Compound & Symmetry & System & Functional & Result \\
\hline
monoclinic HfO2 & P21/c & O_i–Ti_Hf pair, charge +1, spin 1/2, about C1 symmetry, nucleus: Ti with 7 O at 1.88 to 2.28 Å, part of the defect, 2.96 Å from the atom with the most spin & HSE06 & N↑ − N↓ in the atom's Voronoi cell -0.006 electrons; p contribution to the site's PAW-sphere spin magnetisation -0.001 electrons; d-orbital spin population in the atom's PAW sphere -0.006 electrons \\
3C-SiC & F-43m & Pt on Si's site, 3C polytype, charge -1, spin 3/2, about Td symmetry, nucleus: Si with 4 C at 1.87 to 1.89 Å, 6.17 Å from the atom with the most spin, mean of 12 alike & DD-PBE0 on HSE06 geometries & N↑ − N↓ in the atom's Voronoi cell 0.005 electrons \\